Simulation summary

Q: What does r²SCAN on r²SCAN+rVV10 geometries give for a Si atom (in C3H9Si; bonded to 3 C, and to O of the surface) of reacted SiMe3Cl (split into C3H9Si (on O) and Cl (on Y)) on hydroxylated bixbyite Y2O3(111), with 3.1 bridging OH per nm² (coverage 0.52 per nm²) (remark: other products may be lower)?
A: The net Bader charge of the silicon atom in the ground state is 2.91 e, the Bader charge on Si in the core-hole state, including the charge of the hole is 2.25 e and the screening electrons gained by the adsorbate with the core hole (Bader count, which overstates charge transfer) is 0.26.

Q: What does r²SCAN molecular dynamics give for the recoil ejection of Cl from the surface of initially adsorbate-free NiAl(110) slab with Cl added at an areal density of 8.7 nm⁻² (kick along the outward normal to the Cl atom, which has 1 Cl-Ni and 2 Cl-Al bonds to the surface and is outermost, 0.92 nm² cell at 0 K, one trajectory after a recoil of 3.829 eV) (remark: the fragment may still share charge with the slab where its flight was stopped)?
A: The rise in potential energy 13.2 fs into the simulation is 0.64 eV, the rise in potential energy 24.57 fs into the simulation is 1.30 eV, the rise in potential energy 40.43 fs into the simulation is 1.98 eV, the rise in potential energy 55.98 fs into the simulation is 2.47 eV, the rise in potential energy 78.04 fs into the simulation is 2.83 eV and the rise in potential energy 101.41 fs into the simulation is 2.95 eV.

Q: What does ωB97X-D3(BJ) give for the reactant complex of the gas-phase abstraction WH2Cp2 + CF3 → WHCp2 + CHF3 (doublet)?
A: The scissile W–H bond distance is 1.70 Å, the Mayer bond order of the reaction's scissile W–H bond is 0.88, the r_C–H (bond formed during the reaction) is 2.41 Å and the carbon-hydrogen bond order from Mayer analysis for the bond that the reaction forms is 0.00.

Task: estimate the GGA-PBEsol result for a free-standing 0.68 nm thick (111) film of Pt in Fm-3m (3 atomic layers, with 7.5 F atoms/nm² adsorbed in an ordered layer on the top face).
Answer: N(E_F) per atom of the conductor 1.64 states/(eV atom)

Q: What does r²SCAN+rVV10 give for the reaction GaCl3(g) → GaCl2* + Cl* (dissociative adsorption; GaCl2 goes to the As atom and Cl to the Al atom) at two bonded surface atoms (bare Al and bare As) on pristine AlAs(110) (periodic cell with a 1.36 nm² cross section) (remark: its k-points omit Γ, so the gap may be too wide)?
A: The theoretical thin-slab band gap including surface states before the reaction is 1.85 eV.

Q: What does rev-vdW-DF2 give for an ordered monolayer of the alkyne C12H5F17 (R-C≡CH → RCC* + ½ H2, R = 1H,1H,2H,2H-perfluorodecyl) on pristine Ru(0001) (surface density 2.65 molecules per nm², 1 in each cell) (remark: this kind of calculation missed its lab check; such tilts were far too large)?
A: The chain tilt angle from the surface normal is 49 °.

Task: estimate the HSE06 on r²SCAN geometries result for an O atom (bonded to 2 In and 2 Zn at 2.02 to 2.19 Å) in amorphous In-Zn mixed oxide with a molar In-to-Zn ratio of 1:5 (melt-quench model no. 4, without defects) (remark: such values missed their lab check; a learned potential made the glass).
Answer: oxygen-17 quadrupolar coupling C_Q -3.23 MHz

Q: What does r²SCAN ΔSCF on r²SCAN+rVV10 geometries give for an N atom (bonded to 2 C and W, and to Al of the surface) of intact adsorbed W(NtBu)2(NMe2)2 on amorphous Al2O3 with 7.2 OH per nm² (coverage 0.45 per nm²) (remark: its lab check passed, but had no case like this; one small patch, and a learned potential made the glass; the surface is metastable, as it has a lower form; at best metastable, as a reacted form is lower)?
A: The E_B(N 1s) (adsorbate-free surface E_vac = 0, calibrated to one experimental line) is 403.55 eV.

Q: What does HSE give for the Hf_Zr–O_i pair in monoclinic zirconium dioxide in No. 14 (charge +1, spin 1/2, about C1 symmetry, nucleus: O with 1 O at 1.37 Å, 2 Zr at 2.19 to 2.30 Å and 1 Hf at 2.36 Å, 1.37 Å from the atom with the most spin) (remark: this charge is never the stable one)?
A: The l = 1 component of the spin population in the atom's PAW sphere is 0.135 electrons.

Q: What does r²SCAN give for an O atom (bonded to 1 In and 2 Ga; 2.66 Å from the defect) at an O vacancy holding one H (charge +1; as H on metal; the missing O was bonded to 2 In and 2 Ga; nearest metals Ga at 1.6 Å, In at 2.2 Å, In at 2.3 Å, Ga at 2.6 Å and Ga at 3.6 Å) in amorphous In-Ga mixed oxide with a molar In-to-Ga ratio of 1:1 (remark: such values missed their lab check; a learned potential made the glass)?
A: The oxygen-17 quadrupolar coupling C_Q is 5.72 MHz and the η_Q is 0.29.

Q: What does r²SCAN give for Mo Σ5 (001) twist GB (bcc) with Sb (replacing the most tightly squeezed molybdenum atom, one solute atom for every 0.99 nm²) (remark: this method missed its lab check)?
A: The energy change on moving the solute from a substitutional site in bulk Mo to the segregation site is -0.30 eV.

Q: What does HSE give for monoclinic (P21/c) Hf0.5Zr0.5O2 with Al on 3.12% of the cation sites and P on 3.12% of the cation sites (stress-free, one quasi-random Hf15Zr15AlPO64 cell) (remark: not checked against measurements)?
A: The theoretical band-gap energy (counting any defect levels) is 5.46 eV.